Simulation summary

compound & symmetry & system & functional & remark & result \\
\hline
a layer of atomic O on the Cu(111) surface & - & 5.9 O atoms/nm² & rev-vdW-DF2 & this method missed its lab check on pure metals & mean adsorption energy per O atom (O taken from gaseous H2O minus H2, negative if exothermic) 0.73 eV \\
homogeneous gas-phase silylation step NbCl₅ + SiHCl₃ → Nb(SiCl₃)Cl₄ + HCl & - & - & transition-state theory with Eckart tunneling on PW6B95-D3(BJ)//ωB97X-D3(BJ) & not checked against measurements & log₁₀ of the second-order rate constant (cm³ molecule⁻¹ s⁻¹) in the infinite-pressure limit at 100 °C -31.8; log₁₀ of the second-order rate constant (cm³ molecule⁻¹ s⁻¹) in the infinite-pressure limit at 200 °C -28.3; log₁₀ of the second-order rate constant (cm³ molecule⁻¹ s⁻¹) in the infinite-pressure limit at 300 °C -26.0; log₁₀ of the second-order rate constant (cm³ molecule⁻¹ s⁻¹) in the infinite-pressure limit at 400 °C -24.3 \\
TiNiSi-type LaPtSn & Pnma & r2SCAN structure, axes b < a < c & r2SCAN & - & Fermi velocity averaged over the Fermi surface 3.81 ×10⁵ m/s \\
coherently strained Mo on Rh(111) & - & - & PBEsol & the same calculation in r2SCAN+rVV10 missed its lab check on wetting & energy per atom to add ML 1, referenced to strain-free bulk metal (negative if wetting) 0.17 eV; differential formation energy per atom of monolayer 2 (reference: unstrained bulk metal) 0.33 eV; differential formation energy per atom of monolayer 3 (reference: unstrained bulk metal) 0.42 eV; formation energy of the first monolayer per unit area, from the bulk metal and the bare substrate 0.43 J/m²; cohesive energy per atom of the first monolayer on the substrate, including film–substrate bonding, vs. free atoms (positive = bound) 6.95 eV; ΔE_bury per atom (first ML beneath one substrate layer) -0.81 eV \\
amorphous-phase Ga₂O₃ & - & O atom (bonded to 4 Ga; 3.86 Å from the defect) at interstitial H (charge +1; as a hydroxyl; nearest metals Ga at 2.3 Å, Ga at 2.6 Å, Ga at 2.7 Å, Ga at 2.8 Å and Ga at 2.9 Å) & r2SCAN & such values missed their lab check; a learned potential made the glass; includes a lasting rearrangement of the glass & ¹⁷O QCC (C_Q) 2.84 MHz; EFG asymmetry parameter η 0.59 \\
stepped H-terminated 4H-SiC(0001) surface with bilayer-high steps & - & reaction H* + H* → H2(g) (recombinative desorption) at two neighbouring atoms of a step's edge (C-H and C-H), 2.62 nm² cell & HSE06-D3(BJ)//r2SCAN+rVV10 & not checked against measurements; its electronic state is in doubt & surface reaction energy excluding product desorption 4.37 eV; ΔE_des of the gaseous product 0.08 eV \\
V_O near the a-SiO₂/a-InGaZnO₄ interface, model 2 & - & 2.1 Å into the amorphous InGaZnO4 from interface 2, total charge 0, reaction: the O vacancy + H2 → 2 H on its cations & HSE06 & one path at one site in one model; the H2 is bound to the site; not checked against measurements & relative energy of the transition state (zero: separated neutral site and H₂ gas molecule) 1.31 eV; final-state energy relative to the isolated neutral site and gas-phase H₂ 0.06 eV \\
wurtzite GaN & P63mc & P on N's site next to a vacancy of Ga, in its lowest form at each charge & HSE06 & not checked against measurements & relaxation volume in charge state -3 with the Fermi level at the valence band maximum 12.3 Å³; relaxation volume for q = -3, EF at the CBM -6.0 Å³; linear strain dependence of the formation energy under in-plane biaxial tension on (001), defect charge -3, Fermi level pinned at the valence band edge -149 meV/%; strain derivative of the defect formation energy for uniaxial stress along [100] (tensile strain positive), charge state -3, EF at the VBM, minimum over defect orientations -69 meV/%; maximum strain derivative of the defect formation energy over orientations, uniaxial tension along [100], charge state -3, Fermi level at the VBM -41 meV/% \\
the gas-phase reaction Ta(nPr)Cl4 → TaHCl4 + propene & - & - & transition-state theory on PBE0-D3(BJ) & not checked against measurements; the saddle lies below the separated products & log10 of the HPL rate constant k∞ in s⁻¹ at 200 °C 2.4; log10 of the HPL rate constant k∞ in s⁻¹ at 300 °C 4.3; log10 of the HPL rate constant k∞ in s⁻¹ at 400 °C 5.7 \\
elementary step C₂H₂_ad → 2 CH_ad on Rh(111) with a N precoverage of 4.0 × 10¹⁴ atoms/cm² & - & 1.01 nm² cell & rev-vdW-DF2 & this method missed its lab check on clean surfaces' barriers; the saddle has no imaginary mode on a rigid slab; DFT didn't follow the whole path; the clean surface's value is doubtful & transition-state energy relative to that on the clean surface, both referenced to the gas phase 0.26 eV \\
amorphous InGaZnO4 & - & Ga atom (bonded to 4 O at 1.83 to 1.86 Å), defect-free, quenched sample 4 & r2SCAN & such values missed their lab check; a learned potential made the glass & NQCC C_Q for Ga-71 20.0 MHz; EFG asymmetry parameter η 0.56 \\
gaseous Ru(CO)2(PH3)⁻ & - & doublet, anion of: dicarbonyl(phosphine)ruthenium & ωB97X-D3(BJ) & - & ruthenium–carbon distance (centre to ligand) 1.863 Å; Ru–P distance 2.194 Å; carbon–ruthenium–carbon angle 128 °; ∠C–Ru–P 94 ° \\